First-principles data

At the rev-vdW-DF2 level, the reaction TaCp(CO)* → Ta(Cp)* + CO* on Si-terminated TaSi2(10-12) (remark: this method puts whole depositions too far uphill; the surface itself rearranges) shows a reaction energy (each species adsorbed separately) of -0.09 eV.

According to rev-vdW-DF2, the reaction PFO* → PO* + F* on Ir(111) (remark: not checked against measurements) has a reaction energy (each species adsorbed separately) of 0.62 eV.

According to optB88-vdW//rev-vdW-DF2, the reaction CN* → C* + N* on Al/Sc-terminated Al3Sc(111) (remark: not checked against measurements; the surface itself rearranges; an adsorbed atom has sunk below the surface) has a reaction energy (each species adsorbed separately) of -0.96 eV.

At the RPBE//rev-vdW-DF2 level, breakdown of CH₃C(O)NC already adsorbed on rhodium (111) into CH₃CO* and CN* (remark: not checked against measurements) shows a reaction energy (each species adsorbed separately) of 0.52 eV.

At the optB88-vdW//rev-vdW-DF2 level, cyclo[C(CHCH₃)CHCHCHCHCH]* + O* → cyclo[C(CHCH₂)CHCHCHCHCH]* + OH* on Ru(101̄1) (remark: not checked against measurements) shows a reaction energy (each species adsorbed separately) of 0.13 eV.

At the r2SCAN+rVV10//rev-vdW-DF2 level, the splitting of the adsorbed amidinate complex Co(CH₃NC(CH₃)NCH₂)(Me-amd) into Co(Me-amd) and CH₃NC(CH₃)NCH₂ adsorbates on CoSi(100) terminated by cobalt and silicon (Me-amd: N,N'-dimethylacetamidinate) (remark: this method puts whole depositions too far uphill; the energy of spin polarization is rev-vdW-DF2's; the slab's lower magnetic state isn't used) shows a reaction energy (each species adsorbed separately) of 0.12 eV.

At the rev-vdW-DF2 level, the elementary step SiH₂I* + * → SiH₂* + I* on NiSi₂(111) with Si termination (remark: not checked against measurements) shows a reaction energy (each species adsorbed separately) of -0.14 eV.

At the r2SCAN+rVV10 level, the reaction Si-CH3 + HF → Si-F + CH4 of one molecule with one Si-CH3 bond in Si₃₆N₂₂C₂₈H₅₄ model of a-SiCN:H at 39 at% H (attack at the Si of one SiN2C2 unit, 1.87 Å bond taken as typical, leaving C attached to 3 H and 1 Si at 107°, 111° and 115° to this bond) (remark: this method missed its lab check on reaction energies; the glass is a bond-switching model) shows a reaction energy (from the free gas and the empty glass, with the by-product removed to the gas, negative if favourable) of -1.73 eV.

At the RPBE//r2SCAN+rVV10 level, the reaction Cl* + H* → HCl(g) (recombinative desorption) at the two atoms of one dimer (Si-Cl and Ge-H) on Cl/Si(001)-(2×1), Cl-covered everywhere but the reaction site (2.36 nm² supercell) (remark: not checked against measurements) shows a reaction energy (to the separated products) of 1.89 eV, a reaction energy (to the adsorbed products, before desorption) of 1.74 eV and a desorption energy of the gaseous product of 0.15 eV.

According to optB88-vdW//rev-vdW-DF2, CH₃I* -> CH₃* + I* on RhSi(011) with the MnP structure, Si-terminated, in the b < a < c setting (remark: not checked against measurements) has a reaction energy (each species adsorbed separately) of -1.60 eV.

According to RPBE//rev-vdW-DF2, the elementary step SiCl₂F₂* + * → SiCl₂F* + F* on CoSi₂(111) with Si termination (remark: not checked against measurements) has a reaction energy (each species adsorbed separately) of -0.15 eV.

According to rev-vdW-DF2, the reaction Ni(tmeda)Cl* + Al(CH3)2Cl2* → Ni(tmeda)(CH3)Cl* + Al(CH3)Cl2* on Al/Ni-terminated NiAl(110) (tmeda: tetramethylethylenediamine) (remark: this method puts whole depositions too far uphill; a bond is so stretched that an adsorbate may be little more than its pieces) has a reaction energy (each species adsorbed separately) of 0.41 eV.

At the RPBE//rev-vdW-DF2 level, N–O bond scission of NO* to N* + O* over the Si termination of Mo₃Si(110) (remark: not checked against measurements) shows a reaction energy (each species adsorbed separately) of -1.65 eV.

According to optB88-vdW//rev-vdW-DF2, *CH₂CO + *O → *CHCO + *OH on Ni(111) (remark: not checked against measurements) has a reaction energy (each species adsorbed separately) of -0.14 eV.

According to r2SCAN+rVV10, the reaction AcOH → OAc* + H* (by O-H scission; AcOH = acetic acid) on clean (0001) surface of cobalt (surface cell area 0.84 nm²) (remark: not checked against measurements) has a reaction energy (from the separated reactants to the adsorbed products, with the surface annealed) of -1.79 eV.

At the rev-vdW-DF2 level, the dissociation of adsorbed CH₃C into adsorbed CH₂C and H on W(110) (remark: not checked against measurements) shows a reaction energy (each species adsorbed separately) of -0.08 eV.